| Formula | Space group | Functional | Result |
|---|---|---|---|
| CrZnMg14O16 | Pmmm | r2SCAN+U | shortest Zn–O bond length 2.03 Å; shortest Mg–O bond length 2.04 Å; shortest Cr–O bond length 2.09 Å |
| Au6Pd3Mn2 | C2/m | r²SCAN | shortest Pd–Au bond length 2.80 Å; shortest Au–Au bond length 2.82 Å; shortest Mn–Au bond length 2.82 Å |
| AuCoSc2 | P4/mmm | r²SCAN | enthalpy of formation -0.60 eV atom⁻¹ |
| BiLa4Te2S | P2/m | r2SCAN+rVV10 | calculated band gap in the presence of spin-orbit coupling 0.00 eV |
| PrH2Cl | R-3m | r2SCAN+rVV10 | shortest Pr–H bond length 2.28 Å; shortest H–Cl bond length 2.88 Å |
| C26H28CdN4O8 | P-1 | r2SCAN+rVV10 shifted to the HSE06 gap | refractive index at 589 nm nearly normal to the bc plane 1.64; real part of the refractive index at 589 nm with the electric field 9° off the b axis 1.76; n(589 nm) at 6° from c 1.96 |
| RbCeS2 | R-3m | r2SCAN+rVV10 shifted to the HSE06 gap | absorption threshold for vertical transitions at α = 1 μm⁻¹ 3.00 eV; calculated absorption onset energy minus bandgap 0.03 eV; absorption threshold for vertical transitions at α = 10 μm⁻¹ 5.40 eV; direct optical absorption coefficient α at λ = 589 nm 0.00 per μm; ideal PCE at 0.5 μm absorber thickness (direct transitions only) 4.1 % |
| MnTl3NaCl6 | R-3c | r2SCAN+U+rVV10 | highest spin moment in any atom-centred sphere 4.49 μB; mean spin-splitting energy over the uppermost 1 eV of the occupied bands 0.017 eV; mean spin splitting ⟨ΔE_s⟩ of the empty bands (lowest 1 eV) 0.019 eV; E(best non-AM order) − E(best AM order) -0.1 meV per magnetic atom |
| C4H11NO2 | P21/c | r2SCAN+rVV10 shifted to the HSE06 gap | absorption threshold for vertical transitions at α = 1 μm⁻¹ 7.51 eV; calculated absorption onset energy minus bandgap 0.63 eV; absorption threshold for vertical transitions at α = 10 μm⁻¹ 7.83 eV; direct optical absorption coefficient α at λ = 589 nm 0.00 per μm; ideal PCE at 0.5 μm absorber thickness (direct transitions only) 0.0 % |
| PtLaSi | P213 | r²SCAN | elastic constant C11 140 GPa; elastic constant C12 99.5 GPa; elastic constant C44 35.7 GPa |
| PuBaCl6 | R-3 | r2SCAN+rVV10 | mean atomic volume 31.7 Å^3/atom |
| Cu5PtNi6 | Immm | r²SCAN | Drude plasma frequency 4.55 eV; rms electron group velocity at E_F 3.16 ×10⁵ m/s; ρ_0 × λ 10.0 ×10⁻¹⁶ Ω m²; minimum plasma frequency 4.32 eV; largest principal plasma frequency 4.79 eV; ρλ product along the best axis 9.07 ×10⁻¹⁶ Ω m² |